formula  symmetry  case  functional  remark  result
silanol-terminated α-quartz SiO₂(0001) slab (geminal SiOH: 9.7 nm⁻²)  -  C atom (in C12H33HfN4; bonded to 2 H, N and C; C-N 1.45 Å, C-C 1.53 Å; one of 3 alike) of reacted Hf(NEtMe)4 (turned into C12H33HfN4 (with H from the slab, on O)), 0.70 nm⁻² coverage  r2SCAN on r2SCAN+rVV10 geometries  other products may be lower  Bader charge on C in the ground state 0.42 e; Bader charge on C in the core-hole state, including the charge of the hole -0.71 e; Bader electrons gained by the adsorbate upon core-hole creation (overestimates the charge transfer) 0.07; range (max − min) of C 1s shifts over like atoms in the initial-state approximation 0.10 eV
bare Si(100), with buckled dimers (p(2×2))  -  C atom (bonded to H, O and 2 C) of intact adsorbed AlMe2(OiPr), coverage 0.85 per nm²  r2SCAN on r2SCAN+rVV10 geometries  at best metastable, as a reacted form is lower  Bader charge on C in the ground state 0.44 e
4H-SiC  No. 186  H at an interstitial site (Hᵢ), 4H structure, net charge +1  r2SCAN meta-GGA  -  net atomic charge from Bader analysis for one C atom 1.1 Å from the center of the defect -2.26 e; mean Bader charge per atom for 2 Si atoms lying 1.9 Å from the defect center 2.73 e; net atomic charge from Bader analysis for one C atom 2.1 Å from the center of the defect -2.72 e; net atomic charge from Bader analysis for one Si atom 2.2 Å from the center of the defect 2.73 e; net atomic charge from Bader analysis for one C atom 2.2 Å from the center of the defect -2.72 e; net atomic charge from Bader analysis for one Si atom 2.5 Å from the center of the defect 2.73 e
hydroxylated α-Al2O3(0001), with 15.3 bridging OH per nm²  -  C atom (in C3H7Cl2Si; bonded to 2 H, C and Si) of the adsorbed product of the step O-H* + Si(nPr)Cl3 → O-Si(nPr)Cl2* + HCl, coverage 0.73 per nm²  r2SCAN on r2SCAN+rVV10 geometries  the product may have lower forms  Bader charge on C in the ground state -0.72 e; Bader charge on C in the core-hole state, including the charge of the hole -1.40 e; Bader electrons gained by the adsorbate upon core-hole creation (overestimates the charge transfer) 0.11
bare non-crystalline InGaZnO₄  -  C atom (in C5HF6O2; bonded to 3 F and C; one of 2 alike) of reacted hexafluoroacetylacetone (enol) (split into C5HF6O2 (on In and Zn) and H (on O)), 0.86 nm⁻² coverage  r2SCAN on r2SCAN+rVV10 geometries  one small patch, and a learned potential made the glass; other products may be lower; less sure, as electrons probably drifted into a level that the hole pulls down  Bader charge on C in the core-hole state, including the charge of the hole 0.93 e; Bader electrons gained by the adsorbate upon core-hole creation (overestimates the charge transfer) 0.18
(111) surface of TiN with a full oxygen overlayer where the next nitrogen layer would lie and hydrogen on every third oxygen atom  -  C atom (in C6H19N2Si, which has no bond to the surface; bonded to 3 H and N; C-N 1.46 Å) of reacted SiMe2(NMe2)2 (turned into C6H19N2Si (with H from the slab, with no bond to the surface)), 1.08 nm⁻² coverage  r2SCAN on r2SCAN+rVV10 geometries  an idealized termination; other products may be lower; the hole is probably overscreened in this small cell; a charge-transfer final state, so the main line may lie higher  Bader charge on C in the core-hole state, including the charge of the hole -0.82 e; Bader electrons gained by the adsorbate upon core-hole creation (overestimates the charge transfer) 0.61
gaseous (N,N'-diisopropylacetamidinato)copper dimer ([Cu(iPr-amd)]2)  -  C atom (bonded to 3 H and C; C-C 1.51 Å; one of 2 alike), isolated molecule  r2SCAN on r2SCAN+rVV10 geometries  -  Bader charge on C in the ground state 0.07 e; Bader charge on C in the core-hole state, including the charge of the hole -1.09 e
pristine Ir(111)  -  C atom (bonded to 3 H and C) of intact adsorbed EtCOOH, 0.98 nm⁻² coverage  r2SCAN on r2SCAN+rVV10 geometries  -  Bader charge on C in the ground state 0.00 e